Calculated properties

With DFT-PBE, we obtain for a free-standing 2D crystal of TaReS4 a calculated band-gap energy of 1.35 eV.
With DFT-PBE, we obtain for Ba2LaTaO6 in R-3 (-2.25% uniaxial strain along [0001]) a calculated band-gap energy of 3.55 eV.
With PBE+D4, we obtain for Bi7AsSe4 in No. 156 a calculated band-gap energy of 0.00 eV.
With LAK, we obtain for MgScS2I in No. 119 a calculated band-gap energy of 2.52 eV.
Calculations on ordered W0.5Mo0.5O3 in No. 103 (+2% equibiaxial strain in (110)) with LAK yield a calculated band-gap energy of 0.71 eV.
With DFT-PBE, we obtain for TiAuLi2 in No. 123 a calculated band-gap energy of 0.00 eV.
With HSE06@PBE, we obtain for Ga4TeSe3 in P3m1 (+1% uniaxial strain along [0001], other dimensions held) a calculated band-gap energy of 1.16 eV.
With DFT (LDA), we obtain for ordered Zn0.5Cd0.5In2Se4 in No. 5 (uniaxially strained by -0.5% along [001]) a calculated band-gap energy of 0.85 eV.
Calculations on SnSi5C6 in No. 156 (-2.4% equibiaxial strain in (0001), other strain components zero) with DFT-PBEsol yield a calculated band-gap energy of 0.40 eV.
With B3LYP, we obtain for ordered W0.5Mo0.5S0.5Se1.5 in No. 156 ([11-20] axis strained by +2%, remaining dimensions unchanged) a calculated band-gap energy of 1.48 eV.
Calculations on ordered Sc0.25In0.25Al0.5N in No. 82 ([001] axis strained by +2.4%, remaining dimensions unchanged) with DFT (r2SCAN) yield a calculated band-gap energy of 2.87 eV.
Calculations on demicheleite-(Br) (bismuth sulfobromide) (-1.5% equibiaxial strain in (100)) with HSE06@PBE yield a calculated band-gap energy of 2.61 eV. As measured, unstrained BiSBr (SbSI type, Pnma) has a band gap of 1.88 eV.
With LDA+U, we obtain for ordered H2Mg0.5Cd0.5O2 in No. 12 a calculated band-gap energy of 2.40 eV.
Calculations on TiMoH in No. 8 (uniaxially strained by -1% along [001]) with DFT-PBEsol yield a calculated band-gap energy of 0.00 eV.
Calculations on La3CI5 in P-1 with HSE06@PBE yield a calculated band-gap energy of 0.50 eV.
Calculations on ordered Mg0.6Zn0.4S in No. 71 with HSE06@PBE yield a calculated band-gap energy of 2.32 eV.